Relaxed structures from a DFT study of these cases:
- a 2-atom Zn cluster on bare InP(110)
- a single Zn adatom on bare InP(110)
- a 3-atom Zn cluster on bare InP(110)
- a 4-atom Zn cluster on bare InP(110)
- a 5-atom Zn cluster on bare InP(110)
- a 6-atom Zn cluster on bare InP(110)

They can include metastable forms and reference structures, such as a clean host or a free molecule. Learned potentials proposed many of the starting structures, and made any amorphous part.

A slab (In30P30Zn5), relaxed in r2SCAN+rVV10 with the first 24 atoms held:
65
Lattice="12.4857 0 0 0 11.7716 0 0 0 27.3" pbc="T T F"
P 2.081 1.657 2.001
P 6.243 1.657 2.001
P 10.405 1.657 2.001
P 2.081 7.543 2.001
P 6.243 7.543 2.001
P 10.405 7.543 2.001
In 0 0.414 2.651
In 4.162 0.414 2.651
In 8.324 0.414 2.651
In 0 6.3 2.651
In 4.162 6.3 2.651
In 8.324 6.3 2.651
In 2.081 2.927 4.232
In 6.243 2.927 4.232
In 10.405 2.927 4.232
In 2.081 8.813 4.232
In 6.243 8.813 4.232
In 10.405 8.813 4.232
P 0 4.406 4.312
P 4.162 4.406 4.312
P 8.324 4.406 4.312
P 0 10.292 4.312
P 4.162 10.292 4.312
P 8.324 10.292 4.312
In 12.464 0.074 6.344
P 6.257 7.313 6.316
In 4.168 0.041 6.388
In 8.322 0.017 6.402
P 2.082 1.523 6.399
P 6.253 1.534 6.405
P 10.381 1.545 6.396
In 8.346 5.841 6.419
In 0.011 5.86 6.412
P 2.098 7.345 6.377
P 10.412 7.363 6.391
In 4.166 5.832 6.465
P 0.007 10.346 8.346
In 6.214 8.81 8.35
In 2.103 8.88 8.412
P 4.18 10.324 8.426
P 0.035 4.348 8.506
In 10.427 8.882 8.463
P 8.306 10.306 8.486
In 2.125 2.825 8.615
In 6.191 2.873 8.619
In 10.399 2.898 8.596
P 4.136 4.401 8.598
P 8.307 4.415 8.55
In 12.401 6.271 10.086
In 8.428 6.383 10.128
In 8.332 0.43 10.188
In 12.374 0.115 10.387
P 6.172 7.401 10.491
In 4.354 11.69 10.618
P 1.859 7.733 10.726
P 2.183 1.425 10.79
P 6.241 1.626 10.843
P 10.427 1.646 10.808
P 10.464 7.669 10.781
In 4.265 5.523 10.926
Zn 0.501 9.513 11.445
Zn 5.274 9.221 11.571
Zn 1.802 11.525 12.383
Zn 3.511 7.385 12.588
Zn 3.295 9.78 12.917

A slab (In30P30Zn5), relaxed in r2SCAN+rVV10 with the first 24 atoms held:
65
Lattice="12.4857 0 0 0 11.7716 0 0 0 27.3" pbc="T T F"
P 2.081 1.657 2.001
P 6.243 1.657 2.001
P 10.405 1.657 2.001
P 2.081 7.543 2.001
P 6.243 7.543 2.001
P 10.405 7.543 2.001
In 0 0.414 2.651
In 4.162 0.414 2.651
In 8.324 0.414 2.651
In 0 6.3 2.651
In 4.162 6.3 2.651
In 8.324 6.3 2.651
In 2.081 2.927 4.232
In 6.243 2.927 4.232
In 10.405 2.927 4.232
In 2.081 8.813 4.232
In 6.243 8.813 4.232
In 10.405 8.813 4.232
P 0 4.406 4.312
P 4.162 4.406 4.312
P 8.324 4.406 4.312
P 0 10.292 4.312
P 4.162 10.292 4.312
P 8.324 10.292 4.312
P 10.425 1.413 6.333
In 8.334 5.992 6.337
P 6.198 1.433 6.354
P 2.096 1.481 6.384
In 0.028 5.929 6.401
In 4.162 5.92 6.398
P 2.097 7.443 6.43
P 6.235 7.446 6.434
P 10.435 7.445 6.409
In 0.043 11.735 6.406
In 4.127 11.694 6.442
In 8.304 11.756 6.396
P 8.363 4.313 8.195
In 10.495 2.946 8.35
In 6.25 2.958 8.385
P 0.02 4.458 8.439
In 2.064 2.975 8.47
P 4.164 4.41 8.459
P 8.312 10.325 8.526
In 10.417 8.863 8.576
P 0.032 10.329 8.557
P 4.122 10.273 8.605
In 2.014 8.676 8.728
In 6.24 8.798 8.664
In 8.425 0.484 10.12
In 0.134 0.501 10.151
In 4.123 0.483 10.169
In 4.036 6.214 10.248
In 8.33 5.652 10.285
P 10.33 7.314 10.539
P 6.326 1.741 10.704
P 10.497 1.78 10.704
In 12.349 5.657 10.748
P 6.279 7.248 10.723
P 2.134 1.834 10.817
P 1.903 7.31 10.899
Zn 10.563 3.962 11.909
Zn 7.234 3.572 11.963
Zn 9.492 6.648 12.622
Zn 6.996 6.01 12.789
Zn 8.771 4.468 13.61

A slab (In30P30Zn5), relaxed in r2SCAN+rVV10 with the first 24 atoms held:
65
Lattice="12.4857 0 0 0 11.7716 0 0 0 27.3" pbc="T T F"
P 2.081 1.657 2.001
P 6.243 1.657 2.001
P 10.405 1.657 2.001
P 2.081 7.543 2.001
P 6.243 7.543 2.001
P 10.405 7.543 2.001
In 0 0.414 2.651
In 4.162 0.414 2.651
In 8.324 0.414 2.651
In 0 6.3 2.651
In 4.162 6.3 2.651
In 8.324 6.3 2.651
In 2.081 2.927 4.232
In 6.243 2.927 4.232
In 10.405 2.927 4.232
In 2.081 8.813 4.232
In 6.243 8.813 4.232
In 10.405 8.813 4.232
P 0 4.406 4.312
P 4.162 4.406 4.312
P 8.324 4.406 4.312
P 0 10.292 4.312
P 4.162 10.292 4.312
P 8.324 10.292 4.312
P 2.092 1.44 6.321
In 12.435 0.028 6.376
P 6.248 1.506 6.401
P 10.37 1.518 6.399
In 4.194 5.891 6.419
In 8.32 5.874 6.412
In 12.474 5.908 6.388
P 2.095 7.365 6.359
P 6.256 7.403 6.411
P 10.391 7.383 6.379
In 8.317 11.745 6.43
In 4.196 11.754 6.404
In 2.084 2.925 8.361
P 0.024 4.416 8.422
In 1.999 8.852 8.419
P 12.456 10.38 8.45
In 6.219 2.97 8.527
P 8.37 4.354 8.48
P 4.138 4.467 8.52
In 10.458 8.828 8.489
P 4.135 10.302 8.518
P 8.311 10.252 8.538
In 10.501 2.85 8.61
In 6.196 8.767 8.605
In 4.277 0.461 10.144
In 8.379 0.427 10.158
In 8.154 6.189 10.174
P 2.05 1.58 10.577
In 0.166 5.755 10.609
In 4.175 5.962 10.65
P 10.437 7.228 10.553
P 1.984 7.652 10.683
In 12.434 11.767 10.673
P 6.31 1.72 10.79
P 10.466 1.615 10.85
P 6.191 7.524 10.863
Zn 1.847 3.712 11.454
Zn 0.834 9.504 11.604
Zn 11.374 8.141 12.434
Zn 2.511 5.726 12.695
Zn 0.898 7.25 13.436

A slab (In30P30Zn5), relaxed in r2SCAN+rVV10 with the first 24 atoms held:
65
Lattice="12.4857 0 0 0 11.7716 0 0 0 27.3" pbc="T T F"
P 2.081 1.657 2.001
P 6.243 1.657 2.001
P 10.405 1.657 2.001
P 2.081 7.543 2.001
P 6.243 7.543 2.001
P 10.405 7.543 2.001
In 0 0.414 2.651
In 4.162 0.414 2.651
In 8.324 0.414 2.651
In 0 6.3 2.651
In 4.162 6.3 2.651
In 8.324 6.3 2.651
In 2.081 2.927 4.232
In 6.243 2.927 4.232
In 10.405 2.927 4.232
In 2.081 8.813 4.232
In 6.243 8.813 4.232
In 10.405 8.813 4.232
P 0 4.406 4.312
P 4.162 4.406 4.312
P 8.324 4.406 4.312
P 0 10.292 4.312
P 4.162 10.292 4.312
P 8.324 10.292 4.312
P 2.057 7.332 6.328
In 4.169 0.02 6.39
In 8.367 0 6.405
P 2.077 1.488 6.367
P 6.274 1.471 6.357
P 10.43 1.521 6.415
In 4.188 5.921 6.366
In 8.309 5.852 6.431
In 12.432 5.874 6.406
P 6.263 7.407 6.394
P 10.368 7.392 6.405
In 12.483 11.755 6.432
In 2.138 2.96 8.446
P 4.182 4.459 8.406
In 2.124 8.762 8.41
P 4.14 10.325 8.449
In 6.176 2.891 8.469
P 0.017 4.417 8.515
P 8.313 4.366 8.544
In 10.409 8.86 8.533
P 0.03 10.277 8.504
P 8.292 10.334 8.518
In 10.432 2.889 8.611
In 6.199 8.816 8.554
In 8.373 6.339 10.142
In 8.338 0.434 10.227
In -0.001 6.333 10.165
In 12.373 0.048 10.573
P 1.976 1.671 10.638
In 4.548 5.84 10.557
P 2.319 7.292 10.602
In 3.917 11.722 10.606
P 6.046 1.482 10.695
P 6.333 7.629 10.789
P 10.447 7.606 10.798
P 10.399 1.652 10.865
Zn 2.682 9.417 11.461
Zn 5.26 3.525 11.591
Zn 3 2.977 12.358
Zn 1.506 11.263 12.589
Zn 2.646 1.156 13.906

A slab (In30P30Zn5), relaxed in PBEsol with the first 24 atoms held:
65
Lattice="12.4857 0 0 0 11.7716 0 0 0 27.3" pbc="T T F"
P 2.081 1.657 2.001
P 6.243 1.657 2.001
P 10.405 1.657 2.001
P 2.081 7.543 2.001
P 6.243 7.543 2.001
P 10.405 7.543 2.001
In 0 0.414 2.651
In 4.162 0.414 2.651
In 8.324 0.414 2.651
In 0 6.3 2.651
In 4.162 6.3 2.651
In 8.324 6.3 2.651
In 2.081 2.927 4.232
In 6.243 2.927 4.232
In 10.405 2.927 4.232
In 2.081 8.813 4.232
In 6.243 8.813 4.232
In 10.405 8.813 4.232
P 0 4.406 4.312
P 4.162 4.406 4.312
P 8.324 4.406 4.312
P 0 10.292 4.312
P 4.162 10.292 4.312
P 8.324 10.292 4.312
P 2.089 1.442 6.316
In 12.434 0.035 6.365
P 6.247 1.508 6.391
P 10.37 1.523 6.394
In 4.195 5.898 6.407
In 8.321 5.883 6.402
In 12.475 5.91 6.382
P 2.095 7.366 6.354
P 6.256 7.407 6.404
P 10.393 7.383 6.371
In 4.194 11.761 6.395
In 8.317 11.754 6.419
In 2.08 2.925 8.355
P 0.026 4.422 8.42
In 1.994 8.857 8.409
P 12.453 10.385 8.439
In 6.218 2.972 8.51
P 8.368 4.352 8.46
P 4.136 4.463 8.497
In 10.456 8.834 8.473
P 4.132 10.301 8.502
P 8.311 10.255 8.517
In 10.501 2.858 8.598
In 6.197 8.775 8.587
In 8.38 0.439 10.118
In 4.282 0.474 10.107
In 8.142 6.2 10.132
P 10.428 7.228 10.52
In 12.43 0.02 10.639
P 2.054 1.584 10.567
In 0.164 5.774 10.599
In 4.172 5.988 10.592
P 1.984 7.663 10.676
P 10.46 1.625 10.836
P 6.315 1.726 10.769
P 6.188 7.536 10.843
Zn 1.867 3.734 11.403
Zn 0.822 9.529 11.561
Zn 11.387 8.141 12.383
Zn 2.537 5.733 12.655
Zn 0.916 7.261 13.364

A slab (In30P30Zn5), relaxed in rev-vdW-DF2 with the first 24 atoms held:
65
Lattice="12.4857 0 0 0 11.7716 0 0 0 27.3" pbc="T T F"
P 2.081 1.657 2.001
P 6.243 1.657 2.001
P 10.405 1.657 2.001
P 2.081 7.543 2.001
P 6.243 7.543 2.001
P 10.405 7.543 2.001
In 0 0.414 2.651
In 4.162 0.414 2.651
In 8.324 0.414 2.651
In 0 6.3 2.651
In 4.162 6.3 2.651
In 8.324 6.3 2.651
In 2.081 2.927 4.232
In 6.243 2.927 4.232
In 10.405 2.927 4.232
In 2.081 8.813 4.232
In 6.243 8.813 4.232
In 10.405 8.813 4.232
P 0 4.406 4.312
P 4.162 4.406 4.312
P 8.324 4.406 4.312
P 0 10.292 4.312
P 4.162 10.292 4.312
P 8.324 10.292 4.312
In 12.438 0.019 6.407
P 2.092 1.451 6.353
P 6.246 1.515 6.43
P 10.372 1.527 6.428
In 8.319 5.87 6.441
In 12.473 5.902 6.414
P 2.095 7.374 6.39
P 6.255 7.412 6.438
P 10.39 7.394 6.411
In 4.194 11.747 6.435
In 4.193 5.881 6.452
In 8.318 11.743 6.458
In 2.086 2.912 8.436
P 0.021 4.419 8.475
P 8.367 4.354 8.531
In 1.991 8.83 8.495
P 12.455 10.391 8.519
In 6.211 2.957 8.589
P 4.135 4.477 8.588
In 10.459 8.817 8.56
P 4.133 10.297 8.57
P 8.313 10.264 8.589
In 10.495 2.836 8.669
In 6.203 8.757 8.66
In 4.283 0.439 10.248
In 8.369 0.422 10.26
In 8.166 6.18 10.267
P 2.038 1.572 10.669
In 0.154 5.777 10.667
In 4.205 5.98 10.736
P 10.442 7.256 10.677
In 12.414 0.003 10.759
P 1.993 7.635 10.786
P 6.303 1.749 10.906
P 10.457 1.651 10.962
P 6.217 7.571 10.965
Zn 1.691 3.698 11.602
Zn 0.846 9.518 11.727
Zn 11.395 8.104 12.647
Zn 2.675 5.651 12.895
Zn 0.943 7.124 13.659

A slab (In30P30Zn5), relaxed in PBEsol with the first 24 atoms held:
65
Lattice="12.4857 0 0 0 11.7716 0 0 0 27.3" pbc="T T F"
P 2.081 1.657 2.001
P 6.243 1.657 2.001
P 10.405 1.657 2.001
P 2.081 7.543 2.001
P 6.243 7.543 2.001
P 10.405 7.543 2.001
In 0 0.414 2.651
In 4.162 0.414 2.651
In 8.324 0.414 2.651
In 0 6.3 2.651
In 4.162 6.3 2.651
In 8.324 6.3 2.651
In 2.081 2.927 4.232
In 6.243 2.927 4.232
In 10.405 2.927 4.232
In 2.081 8.813 4.232
In 6.243 8.813 4.232
In 10.405 8.813 4.232
P 0 4.406 4.312
P 4.162 4.406 4.312
P 8.324 4.406 4.312
P 0 10.292 4.312
P 4.162 10.292 4.312
P 8.324 10.292 4.312
P 2.052 7.335 6.323
In 4.167 0.024 6.382
In 8.366 0.01 6.393
P 2.078 1.494 6.368
P 6.271 1.473 6.351
P 10.428 1.526 6.408
In 4.18 5.926 6.355
In 8.302 5.862 6.42
In 12.429 5.879 6.399
P 6.255 7.41 6.389
P 10.364 7.393 6.396
In 12.483 11.768 6.414
P 4.181 4.461 8.394
In 2.131 8.766 8.4
P 4.14 10.334 8.445
In 6.176 2.895 8.457
In 2.142 2.957 8.456
P 0.024 4.418 8.503
P 8.311 4.369 8.526
In 6.198 8.825 8.539
In 10.405 8.862 8.514
P 0.029 10.273 8.471
P 8.291 10.335 8.495
In 10.431 2.901 8.593
In 0.003 6.349 10.131
In 8.377 6.352 10.101
In 8.336 0.451 10.18
In 12.368 0.08 10.486
In 4.561 5.873 10.516
P 2.325 7.3 10.585
In 3.911 11.743 10.593
P 6.046 1.493 10.676
P 1.963 1.685 10.668
P 10.398 1.66 10.841
P 6.345 7.649 10.774
P 10.447 7.614 10.774
Zn 2.668 9.439 11.412
Zn 5.282 3.559 11.527
Zn 3.075 2.959 12.387
Zn 1.484 11.281 12.513
Zn 2.701 1.08 13.867

A slab (In30P30Zn5), relaxed in rev-vdW-DF2 with the first 24 atoms held:
65
Lattice="12.4857 0 0 0 11.7716 0 0 0 27.3" pbc="T T F"
P 2.081 1.657 2.001
P 6.243 1.657 2.001
P 10.405 1.657 2.001
P 2.081 7.543 2.001
P 6.243 7.543 2.001
P 10.405 7.543 2.001
In 0 0.414 2.651
In 4.162 0.414 2.651
In 8.324 0.414 2.651
In 0 6.3 2.651
In 4.162 6.3 2.651
In 8.324 6.3 2.651
In 2.081 2.927 4.232
In 6.243 2.927 4.232
In 10.405 2.927 4.232
In 2.081 8.813 4.232
In 6.243 8.813 4.232
In 10.405 8.813 4.232
P 0 4.406 4.312
P 4.162 4.406 4.312
P 8.324 4.406 4.312
P 0 10.292 4.312
P 4.162 10.292 4.312
P 8.324 10.292 4.312
In 4.166 0.014 6.419
P 2.08 1.51 6.411
P 6.273 1.482 6.387
P 10.43 1.534 6.443
In 4.175 5.904 6.403
In 12.435 5.867 6.439
P 2.053 7.346 6.365
P 6.251 7.411 6.42
P 10.367 7.397 6.431
In 8.367 11.77 6.432
In 8.302 5.85 6.46
In 0.004 11.759 6.452
In 6.173 2.869 8.542
P 4.188 4.463 8.485
In 2.139 8.747 8.494
P 0.036 10.279 8.543
P 4.146 10.334 8.508
In 2.149 2.937 8.556
P 0.026 4.419 8.574
P 8.303 4.381 8.6
In 6.198 8.802 8.609
In 10.413 8.842 8.59
P 8.296 10.33 8.559
In 10.423 2.898 8.661
In 8.376 6.345 10.241
In 8.331 0.416 10.312
In 0.001 6.317 10.279
In 12.364 0.125 10.552
In 4.555 5.846 10.66
P 2.333 7.298 10.706
In 3.941 11.726 10.695
P 6.053 1.506 10.801
P 1.985 1.663 10.801
P 10.453 7.639 10.909
P 6.331 7.671 10.895
P 10.383 1.694 10.961
Zn 2.874 9.407 11.63
Zn 5.176 3.541 11.816
Zn 1.149 10.952 12.741
Zn 3.046 2.697 12.766
Zn 2.527 0.69 14.191

A slab (In30P30Zn6), relaxed in r2SCAN+rVV10 with the first 24 atoms held:
66
Lattice="12.4857 0 0 0 11.7716 0 0 0 27.3" pbc="T T F"
P 2.081 1.657 2.001
P 6.243 1.657 2.001
P 10.405 1.657 2.001
P 2.081 7.543 2.001
P 6.243 7.543 2.001
P 10.405 7.543 2.001
In 0 0.414 2.651
In 4.162 0.414 2.651
In 8.324 0.414 2.651
In 0 6.3 2.651
In 4.162 6.3 2.651
In 8.324 6.3 2.651
In 2.081 2.927 4.232
In 6.243 2.927 4.232
In 10.405 2.927 4.232
In 2.081 8.813 4.232
In 6.243 8.813 4.232
In 10.405 8.813 4.232
P 0 4.406 4.312
P 4.162 4.406 4.312
P 8.324 4.406 4.312
P 0 10.292 4.312
P 4.162 10.292 4.312
P 8.324 10.292 4.312
P 6.24 7.328 6.312
In 8.352 0.003 6.411
P 2.074 1.49 6.39
P 6.25 1.468 6.367
P 10.429 1.49 6.385
In 0.005 5.854 6.441
In 4.105 5.914 6.383
In 8.366 5.914 6.371
P 2.045 7.425 6.422
P 10.439 7.402 6.399
In 0.006 11.736 6.434
In 4.152 11.769 6.409
In 6.235 3.01 8.389
P 8.309 4.507 8.449
In 6.258 8.72 8.412
In 10.317 2.936 8.491
In 2.146 2.972 8.474
P 4.161 4.499 8.468
P 4.206 10.275 8.455
P 8.305 10.275 8.455
P 12.473 4.372 8.567
In 10.356 8.742 8.601
In 2.136 8.779 8.638
P 12.466 10.281 8.56
In 12.351 0.411 10.225
In 0.02 6.318 10.22
P 2.17 1.427 10.597
P 6.297 7.412 10.625
In 4.35 11.622 10.648
In 8.375 11.611 10.627
In 8.454 5.891 10.696
In 4.128 5.964 10.655
P 10.202 1.643 10.771
P 6.325 1.866 10.757
P 10.407 7.522 10.843
P 2.126 7.516 10.865
Zn 8.259 3.34 11.34
Zn 6.116 9.539 11.463
Zn 5.073 3.723 11.615
Zn 3.134 2.332 12.482
Zn 6.628 11.662 12.609
Zn 5.077 1.371 13.53

A slab (In30P30Zn6), relaxed in r2SCAN+rVV10 with the first 24 atoms held:
66
Lattice="12.4857 0 0 0 11.7716 0 0 0 27.3" pbc="T T F"
P 2.081 1.657 2.001
P 6.243 1.657 2.001
P 10.405 1.657 2.001
P 2.081 7.543 2.001
P 6.243 7.543 2.001
P 10.405 7.543 2.001
In 0 0.414 2.651
In 4.162 0.414 2.651
In 8.324 0.414 2.651
In 0 6.3 2.651
In 4.162 6.3 2.651
In 8.324 6.3 2.651
In 2.081 2.927 4.232
In 6.243 2.927 4.232
In 10.405 2.927 4.232
In 2.081 8.813 4.232
In 6.243 8.813 4.232
In 10.405 8.813 4.232
P 0 4.406 4.312
P 4.162 4.406 4.312
P 8.324 4.406 4.312
P 0 10.292 4.312
P 4.162 10.292 4.312
P 8.324 10.292 4.312
In 12.479 0.076 6.348
P 10.382 7.331 6.342
In 4.206 0.014 6.385
In 8.303 0.004 6.407
P 2.123 1.492 6.363
P 10.37 1.515 6.378
P 6.253 1.559 6.445
In 8.309 5.836 6.436
In 0.01 5.893 6.392
P 2.1 7.362 6.37
P 6.246 7.353 6.384
In 4.166 5.843 6.459
P 12.434 10.349 8.337
P 0.045 4.35 8.399
In 10.468 8.766 8.437
In 1.991 8.866 8.43
P 4.165 10.243 8.428
In 2.12 2.897 8.501
In 10.451 2.912 8.522
In 6.234 8.753 8.53
P 8.336 10.25 8.469
In 6.197 3.029 8.601
P 8.359 4.442 8.609
P 4.115 4.521 8.643
In 4.279 0.287 10.138
In 8.209 0.342 10.158
In 8.301 6.412 10.261
P 1.967 1.208 10.5
In 0.083 5.735 10.5
P 10.448 1.432 10.65
P 10.608 7.417 10.629
P 1.899 7.646 10.675
In 12.362 11.439 10.678
P 6.217 1.673 10.843
In 4.252 6.076 10.812
P 6.242 7.684 10.847
Zn 12.394 8.958 11.355
Zn 1.73 2.612 12.265
Zn 11.399 2.782 12.3
Zn 2.943 4.71 12.557
Zn 0.441 4.54 12.843
Zn 1.568 6.791 12.968

A slab (In30P30Zn6), relaxed in r2SCAN+rVV10 with the first 24 atoms held:
66
Lattice="12.4857 0 0 0 11.7716 0 0 0 27.3" pbc="T T F"
P 2.081 1.657 2.001
P 6.243 1.657 2.001
P 10.405 1.657 2.001
P 2.081 7.543 2.001
P 6.243 7.543 2.001
P 10.405 7.543 2.001
In 0 0.414 2.651
In 4.162 0.414 2.651
In 8.324 0.414 2.651
In 0 6.3 2.651
In 4.162 6.3 2.651
In 8.324 6.3 2.651
In 2.081 2.927 4.232
In 6.243 2.927 4.232
In 10.405 2.927 4.232
In 2.081 8.813 4.232
In 6.243 8.813 4.232
In 10.405 8.813 4.232
P 0 4.406 4.312
P 4.162 4.406 4.312
P 8.324 4.406 4.312
P 0 10.292 4.312
P 4.162 10.292 4.312
P 8.324 10.292 4.312
P 6.246 1.48 6.337
P 6.252 7.305 6.313
In 4.144 0.01 6.409
In 8.358 0.023 6.401
P 2.075 1.51 6.389
P 10.422 1.527 6.415
In 0.003 5.831 6.44
In 4.112 5.887 6.413
In 8.38 5.885 6.397
P 2.046 7.388 6.391
P 10.445 7.384 6.395
In 12.483 11.768 6.419
In 6.165 3.024 8.348
In 6.228 8.794 8.346
P 4.17 10.276 8.436
P 8.326 10.275 8.423
In 2.159 2.941 8.516
P 8.319 4.417 8.501
In 10.407 8.809 8.539
P 0.025 10.291 8.515
In 10.36 2.863 8.624
P 12.481 4.353 8.564
P 4.143 4.54 8.561
In 2.133 8.76 8.567
In 0.046 6.315 10.173
In 8.411 6.274 10.206
In 12.335 0.339 10.257
P 6.252 1.546 10.399
In 8.317 11.76 10.51
P 2.171 1.336 10.569
P 6.264 7.527 10.59
In 4.285 11.477 10.709
In 4.064 6.025 10.751
P 2.076 7.609 10.836
P 10.446 7.569 10.809
P 10.277 1.591 10.884
Zn 6.715 9.594 11.481
Zn 7.094 3.174 11.866
Zn 3.333 2.442 12.195
Zn 4.978 4.294 12.447
Zn 6.288 11.678 12.61
Zn 5.496 1.972 13.43

A slab (In30P30Zn6), relaxed in r2SCAN+rVV10 with the first 24 atoms held:
66
Lattice="12.4857 0 0 0 11.7716 0 0 0 27.3" pbc="T T F"
P 2.081 1.657 2.001
P 6.243 1.657 2.001
P 10.405 1.657 2.001
P 2.081 7.543 2.001
P 6.243 7.543 2.001
P 10.405 7.543 2.001
In 0 0.414 2.651
In 4.162 0.414 2.651
In 8.324 0.414 2.651
In 0 6.3 2.651
In 4.162 6.3 2.651
In 8.324 6.3 2.651
In 2.081 2.927 4.232
In 6.243 2.927 4.232
In 10.405 2.927 4.232
In 2.081 8.813 4.232
In 6.243 8.813 4.232
In 10.405 8.813 4.232
P 0 4.406 4.312
P 4.162 4.406 4.312
P 8.324 4.406 4.312
P 0 10.292 4.312
P 4.162 10.292 4.312
P 8.324 10.292 4.312
P 6.23 7.325 6.306
In 8.346 0.009 6.404
P 2.071 1.489 6.387
P 6.243 1.471 6.369
P 10.428 1.485 6.379
In 4.098 5.912 6.382
In 8.358 5.912 6.37
In 12.484 5.857 6.438
P 2.039 7.424 6.422
P 10.431 7.397 6.391
In 0.007 11.735 6.432
In 4.15 11.77 6.409
In 6.232 3.017 8.39
P 8.308 4.504 8.444
In 6.249 8.719 8.401
P 8.303 10.262 8.435
In 10.314 2.943 8.473
In 2.144 2.979 8.463
P 4.159 4.505 8.472
P 4.21 10.287 8.463
P 12.47 4.374 8.563
In 10.356 8.737 8.59
In 2.142 8.782 8.637
P 12.467 10.275 8.554
In 12.349 0.41 10.209
In 0.026 6.327 10.215
P 2.166 1.419 10.577
P 6.319 7.405 10.61
In 8.358 11.613 10.591
In 8.478 5.877 10.712
In 4.141 5.969 10.66
In 4.341 11.602 10.676
P 10.191 1.63 10.754
P 6.363 1.906 10.777
P 10.414 7.535 10.834
P 2.132 7.514 10.86
Zn 8.324 3.329 11.331
Zn 6.246 9.532 11.448
Zn 5.083 3.742 11.647
Zn 3.113 2.387 12.432
Zn 6.562 11.673 12.56
Zn 5.082 1.453 13.459

A slab (In30P30Zn6), relaxed in r2SCAN+rVV10 with the first 24 atoms held:
66
Lattice="12.4857 0 0 0 11.7716 0 0 0 27.3" pbc="T T F"
P 2.081 1.657 2.001
P 6.243 1.657 2.001
P 10.405 1.657 2.001
P 2.081 7.543 2.001
P 6.243 7.543 2.001
P 10.405 7.543 2.001
In 0 0.414 2.651
In 4.162 0.414 2.651
In 8.324 0.414 2.651
In 0 6.3 2.651
In 4.162 6.3 2.651
In 8.324 6.3 2.651
In 2.081 2.927 4.232
In 6.243 2.927 4.232
In 10.405 2.927 4.232
In 2.081 8.813 4.232
In 6.243 8.813 4.232
In 10.405 8.813 4.232
P 0 4.406 4.312
P 4.162 4.406 4.312
P 8.324 4.406 4.312
P 0 10.292 4.312
P 4.162 10.292 4.312
P 8.324 10.292 4.312
P 2.082 1.446 6.307
P 2.081 7.315 6.323
In 4.227 0.058 6.364
In 12.422 0.058 6.363
P 6.299 1.552 6.432
P 10.349 1.551 6.432
In 4.188 5.862 6.419
In 12.459 5.864 6.418
P 6.262 7.348 6.363
P 10.386 7.349 6.363
In 8.323 11.736 6.444
In 8.324 5.822 6.465
In 2.082 8.89 8.29
In 2.079 2.836 8.406
In 6.154 8.807 8.441
In 10.496 8.809 8.442
P 0.015 10.376 8.415
P 4.151 10.375 8.416
P 0.018 4.365 8.464
P 4.141 4.366 8.467
P 8.325 10.213 8.547
In 6.221 2.889 8.67
In 10.425 2.887 8.669
P 8.324 4.5 8.692
In 8.326 0.37 10.221
In 8.329 6.504 10.36
In 4.202 0 10.642
P 2.085 1.528 10.637
P 2.092 7.737 10.605
In 12.452 11.769 10.641
In 0.135 5.691 10.658
In 4.027 5.699 10.658
P 5.928 7.5 10.7
P 10.726 7.501 10.698
P 6.218 1.56 10.862
P 10.435 1.558 10.863
Zn 0.035 9.101 11.261
Zn 4.145 9.108 11.257
Zn 2.098 3.687 11.464
Zn 2.093 10.156 12.344
Zn 2.067 5.832 12.641
Zn 2.091 8.046 13.502

A slab (In30P30Zn6), relaxed in PBEsol with the first 24 atoms held:
66
Lattice="12.4857 0 0 0 11.7716 0 0 0 27.3" pbc="T T F"
P 2.081 1.657 2.001
P 6.243 1.657 2.001
P 10.405 1.657 2.001
P 2.081 7.543 2.001
P 6.243 7.543 2.001
P 10.405 7.543 2.001
In 0 0.414 2.651
In 4.162 0.414 2.651
In 8.324 0.414 2.651
In 0 6.3 2.651
In 4.162 6.3 2.651
In 8.324 6.3 2.651
In 2.081 2.927 4.232
In 6.243 2.927 4.232
In 10.405 2.927 4.232
In 2.081 8.813 4.232
In 6.243 8.813 4.232
In 10.405 8.813 4.232
P 0 4.406 4.312
P 4.162 4.406 4.312
P 8.324 4.406 4.312
P 0 10.292 4.312
P 4.162 10.292 4.312
P 8.324 10.292 4.312
P 6.23 7.327 6.303
In 4.152 0.002 6.403
In 8.348 0.017 6.393
P 2.075 1.491 6.379
P 6.244 1.473 6.366
P 10.429 1.491 6.376
In 0 5.864 6.428
In 4.097 5.917 6.372
In 8.359 5.922 6.356
P 2.04 7.428 6.417
P 10.433 7.402 6.386
In 0.008 11.744 6.423
In 2.14 2.986 8.447
In 6.233 3.015 8.39
P 8.306 4.51 8.429
In 6.247 8.725 8.395
P 8.304 10.26 8.416
In 10.313 2.947 8.467
P 12.468 4.378 8.543
P 4.161 4.507 8.461
P 4.207 10.287 8.456
P 12.468 10.28 8.539
In 10.363 8.745 8.579
In 2.139 8.787 8.626
In 12.339 0.434 10.175
In 0.029 6.334 10.178
P 2.164 1.425 10.543
In 4.137 5.985 10.623
P 6.322 7.402 10.598
In 8.362 11.638 10.552
In 8.486 5.9 10.66
In 4.351 11.628 10.654
P 10.185 1.656 10.751
P 6.385 1.908 10.774
P 2.129 7.521 10.849
P 10.423 7.541 10.821
Zn 8.319 3.356 11.28
Zn 6.276 9.541 11.408
Zn 5.095 3.76 11.595
Zn 3.134 2.388 12.383
Zn 6.573 11.675 12.527
Zn 5.096 1.466 13.419
